Computed values

compound & space group & system & theory & remark & result \\
\hline
formation of the F⁺ fragment ion from gaseous SnF$_{2}$Cl$_{2}$⁺ by neutral loss of SnFCl$_{2}$ & - & - & ωB97M-V//ωB97X-D3(BJ) & not checked against measurements & E$_{diss}$ at 0 K 10.05 eV \\
amorphous HfO$_{2}$ with 6.7 OH/nm² & - & reaction O-H* + SnCl4 → O-SnCl3* + HCl, 1.19 nm² periodic slab model & r2SCAN+rVV10 & one patch of a glass that a learned potential made; the saddle may be that of another motion & Bader charge of the reacting O atom at the transition state -1.25 e; Bader charge of the reacting H atom at the transition state 0.34 e; Bader charge of the reacting Sn atom at the transition state 2.30 e; Bader charge of the reacting Cl atom at the transition state -0.29 e \\
wurtzite Al$_{0.67}$Sc$_{0.33}$N(0001) capacitor with short-circuited Al(111) electrodes & - & 8 cation planes thick, ordered alloy with zigzag chains of the rarer cation, fcc Al strained to fit the film, abrupt single-domain model, with 1/3 N removed and 1/3 O added for each outermost cation at its top interface, polarized away from the top interface & TASK on r2SCAN+rVV10 geometries & not checked against measurements & out-of-plane E-field in the film (negative if depolarizing) 1.8 MV/cm \\
the gas-phase reaction Al(CH3CH(CH2)CH3)2Cp → Al(CH3CH(CH2)CH3)(CH3)Cp + CH3CHCH2 & - & - & transition-state theory on r2SCAN-D4//PBE0-D3(BJ) with Lindemann falloff & the same calculation in ωB97M-V missed its lab check on main-group rates; a bond opens before this saddle, over an unknown barrier & log10(k$_{max}$ / s⁻¹) at 300 °C in 100 Pa N$_{2}$, with k$_{max}$ an upper bound on the rate constant -1.8 \\
an O vacancy holding two H in amorphous In-Zn oxide (In:Zn = 2:1) & - & 7 sampled sites that can trap electrons, Fermi level at the conduction band minimum & HSE06 (relaxed in HSE06) & a learned potential made the glass; not checked against measurements & percentage of sites whose stable charge state is +2 100 % \\
O-O dimer formed by self-trapped holes (peroxide, defect charge +2) in an amorphous oxide with cation ratio In:Ga:Zn = 5:1:3 & - & on atoms within a few Å of an O site at the top of the valence band, originally bonded to Zn at 1.98 Å, Ga at 1.99 Å, Zn at 2.16 Å, In at 2.16 Å & DFT-HSE06 & a learned potential made the glass; not checked against measurements, and a related check on crystals missed; one site in one model & (2+/0) CTL below the CBM 1.19 eV; (2+/0) CTL above the VBM 0.86 eV \\
2,2,6,6-tetramethyl-3,5-heptanedione (enol) adsorbed on 4H-SiC(0001), with one OH on each top Si atom & - & coverage 0.56 per nm², intact & HSE06-D3//r2SCAN+rVV10 & not checked against measurements; an idealized termination & adsorbate binding energy E$_{b}$ (more negative = stronger binding) -0.72 eV \\
IrSi(011) surface reaction cyclo[CCCH$_{2}$CHCHCHCHCH]* → cyclo[CCCHCHCHCHCHCH]* + H* (silicon termination, unit cell with b < a < c) & - & - & rev-vdW-DF2 & not checked against measurements & energy of reaction with all species adsorbed separately 0.46 eV \\
amorphous InGaZnO4 (cooled at 270 K/ps) & - & O atom (bonded to 1 Ga and 2 Zn; to 1 Ga and 3 Zn without the defect; 2.46 Å from the defect) at an O vacancy (charge 0; the missing O was bonded to 1 In and 2 Ga; nearest metals Ga at 1.7 Å, In at 2.0 Å, Ga at 2.1 Å, Ga at 3.0 Å and Zn at 3.3 Å) & LAK on r2SCAN geometries & such values missed their lab check; a learned potential made the glass; the sign means little, as η is near 1 & C_Q (e²qQ/h) of ¹⁷O 3.87 MHz \\
SiO2 on Si(001) & - & Si dangling bond (backed by three Si, a model of the Pb1 centre) with added O near the interface, 0.7 Å into the Si from interface 2 & HISS & one site in one model; one charge is only metastable; a lower structure may be missing; the passivant also bonds to other atoms; the defect moves or rebonds away from this site; a nearby site is lower; the same calculation in HSE06 missed its lab check & 0/-1 trap level above the silicon valence band edge 1.60 eV \\
gas-phase abstraction Ni(acac)2 + OH → Ni(CH3C(O)CHC(CH2)O)(acac) + H2O & - & acac: acetylacetonate & transition-state theory with Eckart tunneling on PBE0-D3(BJ)//ωB97X-D3(BJ) & not checked against measurements; a ground state's spin is unsure & base-10 logarithm of the limiting high-pressure rate constant k$_{∞}$ in cm³ molecule⁻¹ s⁻¹ at 100 °C -13.6; base-10 logarithm of the limiting high-pressure rate constant k$_{∞}$ in cm³ molecule⁻¹ s⁻¹ at 200 °C -13.6; base-10 logarithm of the limiting high-pressure rate constant k$_{∞}$ in cm³ molecule⁻¹ s⁻¹ at 300 °C -13.5; base-10 logarithm of the limiting high-pressure rate constant k$_{∞}$ in cm³ molecule⁻¹ s⁻¹ at 400 °C -13.5 \\
amorphous SiO$_{2}$ with a surface OH density of 4.1 nm⁻² & - & etch step (*O)2SiF2 + HF(g) + iPrOH(g) → (*O)SiF3 + *OH + CH3(CH(CH3)(OH))(g) (HF breaking the Si-O back bond, with iPrOH as the proton's relay; once the site has reacted with 1 HF), at the Si atom initially bonded to two F (1.57, 1.58 Å) and two O (1.60, 1.61 Å), 1.61 Å bond cleaved, 1.45 nm² surface cell & RPBE//r2SCAN+rVV10 & r2SCAN+rVV10 missed its lab check on barriers; one patch of a glass that a learned potential made; one site of one small amorphous model; the surface is metastable, as it has a lower form & activation energy from the adsorbed state 0.81 eV; transition-state energy minus the sum of the isolated reactant energies 0.45 eV; reverse barrier from the adsorbed products 0.81 eV; effective barrier (largest energy rise from an earlier to a later state along the pathway, including desorption) 0.81 eV \\
zincblende Ge$_{0.5}$Si$_{0.5}$ & F$\bar{4}$3m, No. 216 & point defect Fe$_{\mathrm{Ge}}$, ordered cell, neutral defect density 1e20 cm⁻³ & r2SCAN + T-matrix and Boltzmann transport & this method missed its lab check; the real, disordered material conducts heat much less well & relative reduction in κ$_{ph}$ (300 K) 34 %; additional thermal resistivity at room temperature 4.0 m K/kW \\
Al$_{5}$W(10$\bar{1}$2) surface & P6$_{3}$22, No. 182 & outer planes as cut: AlW/Al2/Al2/Al2 at depths of 0.0/0.5/1.0/1.5 Å & r2SCAN+rVV10//rev-vdW-DF2 & not checked against measurements & surface energy per unit area (at mid-range chemical potentials) 2.46 J/m^2 \\
gas-phase RhF$_{6}$ + SiH$_{2}$Cl$_{2}$ ligand-exchange product complex before dissociation into RhClF$_{5}$ and SiH$_{2}$ClF & - & on the quartet potential energy surface & r2SCAN-D4//ωB97X-D3(BJ) & not checked against measurements & H$_{rel}$ (298 K, separated reactants as zero) -107.5 kJ/mol \\
β-silicon nitride & - & P$_{\mathrm{Si}}$–O$_{\mathrm{N}}$ pair, charge +1, spin 1/2, on the N site with 3 Si at a mean 1.73 Å, about Cs symmetry, nucleus: P with 3 N at 1.65 to 1.66 Å, part of the defect and with the most spin & PBEsol on HSE06 geometries & this charge is never the stable one & integrated spin magnetization in the atom's Voronoi volume 0.494 electrons \\
the gas-phase ion-pair formation e⁻ + AlF3(SMe2) → AlF3⁻ + Me2S⁺ + e⁻ & - & - & r2SCAN-D4//ωB97X-D3(BJ) & not checked against measurements & minimum energy thermochemically required for the reaction at 0 K 8.67 eV \\
polar orthorhombic (Pca21) HfO2 with Mg on 3.12% of the cation sites and compensating vacancies on 1.56% of the O sites & - & clamped to the polar phase's (001) plane at 0% biaxial strain, in its own lowest orientation, one quasi-random Hf31MgO63 cell & DFT-PBEsol & not checked against measurements & minimum pseudocubic lattice parameter 5.015 Å; middle pseudocubic lattice parameter 5.053 Å; pseudocubic long-axis length 5.221 Å \\
dissociative electron ionisation of an isolated PBr$_{3}$ molecule giving neutral PBr$_{2}$, Br⁺ and 2 outgoing electrons & - & - & B2GP-PLYP-D3(BJ)//ωB97X-D3(BJ) & not checked against measurements & minimum energy thermochemically required for the reaction at 0 K 14.19 eV \\
AlI(ad) + H(ad) → Al(ad) + HI(ad) on Al/Ni-terminated NiAl(110) & - & - & harmonic transition-state theory on optB88-vdW//rev-vdW-DF2 & the same calculation in rev-vdW-DF2 missed its lab check on barriers; only an estimate, as no saddle converged & 200 °C forward rate constant per site at unit coverages, log10(k/s⁻¹) -8.8; 300 °C forward rate constant per site at unit coverages, log10(k/s⁻¹) -4.8; 400 °C forward rate constant per site at unit coverages, log10(k/s⁻¹) -2.0; log10(k$_{rev}$/s⁻¹) at 300 °C, per site at unit coverages 10.9 \\
gaseous CHCCHCHCCH & - & 10 Pa in N$_{2}$ diluent (100 Pa) & unimolecular rate theory on ωB97M-V//PBE0-D3(BJ) & this method missed its lab check on main-group rates; faster routes may be missing & decadic logarithm of the maximum total rate coefficient for single-step unimolecular decomposition in s⁻¹ at 100 °C -42.3; decadic logarithm of the maximum total rate coefficient for single-step unimolecular decomposition in s⁻¹ at 200 °C -29.6; decadic logarithm of the maximum total rate coefficient for single-step unimolecular decomposition in s⁻¹ at 300 °C -21.3; decadic logarithm of the maximum total rate coefficient for single-step unimolecular decomposition in s⁻¹ at 400 °C -15.5 \\
decomposition of surface-bound BNB to surface-bound BN and boron adatom on Ru(10$\bar{1}$5) & - & - & harmonic transition-state theory on rev-vdW-DF2 & this method missed its lab check on barriers & log10 of the rate constant of the forward reaction in s⁻¹ at 200 °C 0.6; log10 of the rate constant of the forward reaction in s⁻¹ at 300 °C 2.8; log10 of the rate constant of the forward reaction in s⁻¹ at 400 °C 4.3; log10(k$_{rev}$/s⁻¹) at 300 °C, per site at unit coverages 0.7 \\
bixbyite In2O3 & Ia-3 & - & DFT-r2SCAN & - & highest bulk phonon frequency in the 160-atom supercell without LO–TO splitting 628 cm⁻¹ \\
hydrogen-covered (111) surface of silicon & - & reaction SiCl4(g) + H* → SiCl3* + HCl(g) (exchange with a surface group; the two bonds swap partners) at a surface Si atom, computational cell spanning 1.15 nm^2 & rev-vdW-DF2//r2SCAN+rVV10 & not checked against measurements & activation energy from the adsorbed state 2.41 eV; energy of the activated complex with the isolated reactants taken as zero 2.10 eV; reverse barrier from the adsorbed products 1.92 eV; effective barrier with desorption included (largest climb from any state to a later one along the reaction path) 2.41 eV \\
O diffusion in bulk Rh & - & - & rev-vdW-DF2 & the same calculation in r2SCAN missed its lab check & ΔE$_{sub}$ of O relative to the most stable O state there 0.27 eV; energy of the O interstitial relative to the lowest-energy O configuration there 0.00 eV \\
α-germanium telluride & - & point defect Sn$_{\mathrm{Ge}}$ & DD-RSH-CAM & this method missed its lab check & stable dopant charge state q (the only one) 0.00 e \\
clean TiN(100) surface & - & reaction [C5H7O2]* + MoOF4 → F* + [C5H7O2]MoOF3* at a full inhibitor layer of acetylacetone (enol) (bound by Hacac → C5H7O2* + ½ H2; 3.4 per nm²), surface cell area 1.78 nm², p = 10 Pa & transition-state theory on rev-vdW-DF2//r2SCAN+rVV10 & not checked against measurements; each molecule is taken to wait as the bound ion; its electronic state is in doubt; the adsorbed precursor is ionized, so this holds only at about one per cell; with estimated vibrations & base-10 logarithm of the unimolecular rate constant from the adsorbed state in s⁻¹ at 400 °C -1.9 \\
amorphous GaZnO_x (Ga/Zn = 1/5) & - & O atom (bonded to 1 Ga and 3 Zn at 1.85 to 2.05 Å), pristine, quenched model 2 & DFT-r2SCAN & such values missed their lab check; a learned potential made the glass & C_Q (e²qQ/h) of ¹⁷O -2.34 MHz; η$_{Q}$ 0.54 \\
the gas-phase ion-pair formation e⁻ + BCl2(SMe) → BCl2⁺ + SMe⁻ + e⁻ & - & - & CCSD(T)//ωB97X-D3(BJ) & not checked against measurements & minimum energy thermochemically required for the reaction at 0 K 9.97 eV \\
(110)-oriented tungsten with 7.1 × 10¹⁴ oxygen atoms/cm² added to its bare surface & - & recoil ejection of O from the surface, outward normal impulse on an outermost oxygen atom bound to the surface via 3 tungsten neighbors, 0.85 nm² simulation cell at 0 K & PBEsol on r2SCAN geometries & the same calculation in r2SCAN missed its lab check on differences between elements' cohesive energies & unrelaxed binding energy of O (cost of removal as a neutral atom, all atoms fixed) 7.93 eV \\
gaseous W(iPr)Cl5 & - & name: pentachloro(isopropyl)tungsten & binary-encounter-Bethe (BEB) theory on Hartree-Fock orbitals with an ωB97M-V threshold & not checked against measurements; Hartree-Fock's electronic state may differ from DFT's & total electron-impact ionization cross section at 10 eV 0.0371 Å²; total electron-impact ionization cross section at 12 eV 0.364 Å²; total electron-impact ionization cross section at 15 eV 2.58 Å²; total electron-impact ionization cross section at 20 eV 8.78 Å²; total electron-impact ionization cross section at 30 eV 17.6 Å²; total electron-impact ionization cross section at 50 eV 25.0 Å² \\
a-InGaZnO (In:Ga:Zn = 3:1:1) & - & O atom (bonded to 1 Ga and 2 Zn; 2.75 Å from the defect) at an O vacancy holding two H (charge +2; as one H on metal and a hydroxyl; the missing O was bonded to 1 In and 3 Zn; nearest metals In at 2.0 Å, Zn at 2.1 Å, Zn at 2.3 Å, Zn at 2.8 Å and Zn at 3.1 Å) & LAK on r2SCAN geometries & such values missed their lab check; a learned potential made the glass & C_Q (e²qQ/h) of ¹⁷O 4.09 MHz \\